DFT results

According to HSE06-D3(BJ)//r2SCAN+rVV10, the reaction O-BH2* + O3 → O-BH(OOOH)* (oxidant's insertion; following O-H* + BH3 → O-BH2* + H2; the grafted B is bonded to one O of the surface) on α-cristobalite SiO2(101) with 4.9 Q3 silanols (single Si-OH) per nm² (1.63 nm² supercell) (remark: not checked against measurements) has a precursor-state adsorption energy before reaction (negative = bound) of -0.23 eV and an E_rxn (product vs. separated reactants) of -4.33 eV.